Calculated properties

ScGeTe3 (P2_1/m, no. 11), sheet, 2-layer-thick film / DFT (LDA) / E_vac − EF 5.55 eV
MnNi3 (I4/mmm), (100) surface, 5.3 Å film / DFT-r2SCAN / E_vac − EF 4.59 eV
(100) SrZnBiSb surface (I4/mmm, no. 139), slab thickness = 9.0 Å / DFT-r2SCAN / E_vac − EF 3.77 eV
(001) SrIrIn2 surface (Cmcm, no. 63), slab thickness = 8.0 Å / DFT (LDA) / E_vac − EF 3.74 eV
Sc2N, (001) film, with a thickness of about 7 Å / PBEsol+SOC / E_vac − EF 2.88 eV
LaCo2As2 (I4/mmm), (101) surface, 3.7 Å film / WC / E_vac − EF 4.52 eV
(001) Pd4Ag surface (Immm, no. 71), slab thickness = 6.9 Å / DFT-HSE06 / E_vac − EF 5.06 eV
MgSc2Br6 (C2/m, no. 12), sheet, 2-layer-thick film / r2SCAN+D3(BJ) / E_vac − EF 3.64 eV